compound, symmetry, case, method, work function [eV]
ScCu₂Al(111) surface, Fm-3m, "top layer Sc, then Cu", DFT (r2SCAN), 2.71